DFT results

Si0.5Ge0.5(100) with Si–Ge dimers carrying OH on the Si and H on the Ge, the Si end alternating from side to side along the row, recoil ejection of Si(OH) from the surface, single-trajectory result for a 8.413 eV outward normal recoil of the whole Si(OH) group, 2 Si-Si and 1 Si-Ge bonds to the surface, Si 2.18 Å below the highest atom, 1.22 nm² cell at 0 K
functional: r2SCAN molecular dynamics
magnetization integrated over the atomic spheres of the Si(OH) at 8.79 fs: 0.00 Bohr magnetons
magnetization integrated over the atomic spheres of the Si(OH) at 19.29 fs: 0.00 Bohr magnetons
magnetization integrated over the atomic spheres of the Si(OH) at 29.79 fs: 0.00 Bohr magnetons
magnetization integrated over the atomic spheres of the Si(OH) at 44.79 fs: 0.02 Bohr magnetons
magnetization integrated over the atomic spheres of the Si(OH) at 61.29 fs: 0.00 Bohr magnetons
magnetization integrated over the atomic spheres of the Si(OH) at 80.79 fs: 0.00 Bohr magnetons